Simulation summary

bare InP (110) substrate, C atom (in C6H18N3Sn; bonded to 3 H and N; C-N 1.48 Å; one of 2 alike) of reacted Sn(NMe2)4 (split into C6H18N3Sn (on In) and C2H6N (on P)), at a coverage of 0.68/nm² by r²SCAN on r²SCAN+rVV10 geometries (remark: other products may be lower) → ground-state QTAIM charge of C 0.28 e, Bader charge of C with the core hole (hole charge included) -0.82 e, screening electrons gained by the adsorbate with the core hole (Bader count, which overstates charge transfer) 0.19